With r2SCAN+rVV10, we obtain for a 2-atom bismuth nucleus on the clean RuAl(110) surface (most stable cluster geometry obtained, surface reaction not included) (remark: this method missed its lab check; the program warned about an electronic state; the slab's magnetism may be an artefact; a cluster changed between flat and heaped in this method) a cluster binding energy per atom vs. separated adatoms on the surface (positive = bound) of 0.02 eV, a detachment energy of one atom to an isolated adatom of 0.04 eV and a binding energy per atom relative to free atoms (positive = bound) of 3.89 eV.
With GGA-PBEsol, we obtain for a 5-atom nickel nucleus on the clean RuO$_2$(110) surface (most stable cluster geometry obtained, surface reaction not included) (remark: the same calculation in r2SCAN+rVV10 missed its lab check; includes a change of the slab's own moment; the slab's magnetism may be an artefact) a cluster binding energy per atom vs. separated adatoms on the surface (positive = bound) of 0.78 eV.